B3LYP-D4/C-PCM predicts that the first transition state in the aqueous cleavage of the B-O bond of [B(OH)3-OSiH3]⁻ (a cluster model of borosilicate glass) by HF (3 further explicit waters, etchant at 1 mol/L, dissociative path; at this point: B-O breaks) has a r(B–O_leaving) of 1.857 Å and an imaginary frequency magnitude of 195 cm⁻¹.
ωB97X-D3(BJ) predicts that the product complex of the gas-phase ligand exchange Ir(acac)3 + BH3 → IrH(acac)2 + BH2OC(CH3)(CHC(CH3)(O)) (singlet; acac: acetylacetonate) has a distance between the B and O atoms that become bonded in the reaction of 1.53 Å and a Mayer bond order for the boron–oxygen bond established in the course of the reaction of 1.57.